{"formula": "bare Ta(110)", "case": "surface Ta atom (bonded to 10 Ta, and to Ge of the adsorbate; level with the adsorbate-free surface's top heavy atom) beside reacted GeH4 (split into GeH (on Ta) and 3 × H (on Ta)), coverage 0.81 per nm²", "xc": "RPBE ΔSCF on r2SCAN+rVV10 geometries", "remark": "its lab check passed, but had no case like this; other products may be lower", "Ta 4f7/2 core-level binding energy relative to EF (calibrated against one experimental peak) [eV]": 21.75, "Ta 4f7/2 BE shift from the substrate signal [eV]": 0.19}